{"formula": "Li4NI", "sg": "Pbcm", "xc": "r2SCAN shifted to the HSE06 gap", "refractive index for 589 nm light polarised parallel to the a-axis": 2.15, "refractive index nb at 589 nm": 2.12, "refractive index nc at 589 nm": 2.14}
{"formula": "Sr2Pd3GaSi4", "sg": "P-4m2", "xc": "r2SCAN meta-GGA", "reflectance at a wavelength of 450 nm [%]": 50, "reflectance at a wavelength of 550 nm [%]": 50, "reflectance at a wavelength of 633 nm [%]": 54, "reflectance at a wavelength of 650 nm [%]": 55}
{"formula": "tetragonal Ti5Co4Ga", "sg": "#123", "xc": "r2SCAN meta-GGA", "Bader partial charge averaged over Ti sites [e]": 1.25, "Bader partial charge averaged over Co sites [e]": -1.29, "Bader partial charge averaged over Ga sites [e]": -1.09}
{"formula": "rhombohedral Sc2MgRh4Zn", "sg": "#166", "xc": "r2SCAN meta-GGA", "EFG Vzz (Sc) [×10²¹ V/m²]": 0.02, "EFG Vzz (Mg) [×10²¹ V/m²]": 0.11, "EFG asymmetry (Mg)": 0.00, "magnitude of the Mg quadrupole coupling constant [MHz]": 0.537, "highest Mg NQR frequency [MHz]": 0.161, "EFG Vzz (Zn) [×10²¹ V/m²]": -0.36}
{"formula": "Y4HfAs5", "sg": "I4/m", "xc": "r2SCAN meta-GGA", "CIELAB lightness L*": 68, "CIELAB a* (+ red, − green)": -2, "CIELAB b* (+ yellow, − blue)": 0.00, "C*": 2}
{"formula": "monoclinic LiTlP2O7", "sg": "#4", "xc": "r2SCAN meta-GGA", "formation enthalpy [eV per atom]": -2.1}
{"formula": "trigonal FrIn3I8", "sg": "#164", "xc": "r2SCAN+rVV10", "⟨V_Bader⟩(Fr) [Å3]": 49.1, "⟨V_Bader⟩(In) [Å3]": 24.9, "⟨V_Bader⟩(I) [Å3]": 56.9}
{"formula": "orthorhombic sodium aluminum bromide (NaAlBr4)", "sg": "#62", "xc": "r2SCAN meta-GGA", "r2SCAN-calculated gap in the absence of spin-orbit effects [eV]": 4.98}
{"formula": "trigonal CaPtTeO6", "sg": "#163", "xc": "r2SCAN meta-GGA", "energy above hull (E_hull) [meV/atom]": 0.0, "cohesive energy of the solid [eV per atom]": 4.58, "density ρ [g/cc]": 6.48, "spin-orbit-corrected formation energy per atom [eV per atom]": -1.573}
{"formula": "tetragonal RaCrF4", "sg": "#140", "xc": "HSE06 hybrid DFT", "computed minimum direct band gap [eV]": 4.44, "computed fundamental gap including spin–orbit effects [eV]": 4.37}
{"formula": "tetragonal La2Cu3AuSn4", "sg": "#115", "xc": "r2SCAN meta-GGA", "dNN(Cu–Sn) [Å]": 2.53, "dNN(Au–Sn) [Å]": 2.70, "dNN(La–Sn) [Å]": 3.43}
{"formula": "Pt2SeS", "sg": "P-4m2", "xc": "r2SCAN meta-GGA", "bulk modulus K [GPa]": 130}
{"formula": "tetragonal PuPdPt2", "sg": "#123", "xc": "r2SCAN meta-GGA", "Im ε_inter at ħω = 0.5 eV": 63, "Im ε_inter at ħω = 0.75 eV": 32, "Im ε_inter at ħω = 1 eV": 11, "Im ε_inter at ħω = 1.25 eV": 7.6, "Im ε_inter at ħω = 1.5 eV": 9.1, "Im ε_inter at ħω = 2 eV": 24}
{"formula": "trigonal Li2NpN2", "sg": "#164", "xc": "r2SCAN meta-GGA", "effective mass of electrons in the (001) plane [m₀]": 1.6, "me* along c [m₀]": 19}
{"formula": "YAg2Ga", "sg": "P63/mmc", "xc": "r2SCAN meta-GGA", "⟨V_Bader⟩(Y) [Å3]": 16.0, "⟨V_Bader⟩(Ag) [Å3]": 22.5, "⟨V_Bader⟩(Ga) [Å3]": 20.3}
{"formula": "orthorhombic V6MoRu", "sg": "#38", "xc": "r2SCAN meta-GGA", "(ρλ)_max (worst transport axis) [×10⁻¹⁶ Ω m²]": 8.09}
{"formula": "tetragonal TaCo4Zn3", "sg": "#139", "xc": "r2SCAN meta-GGA", "⟨V_Bader⟩(Ta) [Å3]": 13.4, "⟨V_Bader⟩(Co) [Å3]": 12.6, "⟨V_Bader⟩(Zn) [Å3]": 11.6}
{"formula": "hexagonal Na3Eu3Bi2Sb", "sg": "#189", "xc": "r2SCAN+rVV10", "mean atomic volume [Å3/atom]": 31}
{"formula": "tetragonal Y2TaPd9", "sg": "#123", "xc": "r2SCAN meta-GGA", "EFG Vzz (Y) [×10²¹ V/m²]": 0.58, "EFG asymmetry (Y)": 0.00, "EFG Vzz (Ta) [×10²¹ V/m²]": -6.40, "EFG asymmetry (Ta)": 0.00, "magnitude of the Ta quadrupole coupling constant [MHz]": 491, "highest Ta NQR frequency [MHz]": 105}
{"formula": "Ba2PaPuO6", "sg": "P21/c", "xc": "r2SCAN meta-GGA", "splitting between the top valence band and the next same-spin band [eV]": 0.00, "splitting between the highest spin-up and highest spin-down valence states [eV]": 2.91}
{"formula": "monoclinic Pt2Au2Zn3", "sg": "#12", "xc": "r2SCAN meta-GGA", "unscreened free-electron (Drude) plasma energy [eV]": 6.76, "minimum unscreened plasma energy over polarizations [eV]": 6.13, "Q_LSP (−ε′/ε″) at 633 nm": 0.42, "total solar absorptance of an opaque surface [%]": 32, "visible transmittance T_vis at a film thickness of 10 nm [%]": 28, "energy width ΔE of the hyperbolic window [eV]": 0.00}
{"formula": "trigonal BaPtNpO6", "sg": "#149", "xc": "r2SCAN meta-GGA", "density of states effective mass for electrons [m₀]": 14, "effective conduction band density of states (300 K) [cm⁻³]": 1.3e+21, "ΔE to next CB (same spin) [eV]": 0.00, "E_CBM(opposite spin) − E_CBM [eV]": 0.09, "hole effective mass mp* [m₀]": 2.9, "mdh* [m₀]": 3.6}
{"formula": "Na5CeO4", "sg": "C2/m", "xc": "r2SCAN+U", "CIELAB lightness L*": 44, "CIELAB a* (+ red, − green)": -6, "CIELAB b* (+ yellow, − blue)": 19, "C*": 20}
{"formula": "monoclinic Rb2ErTmSe4", "sg": "#10", "xc": "r2SCAN+rVV10", "energy separation ΔE to the next valence band [eV]": 0.00}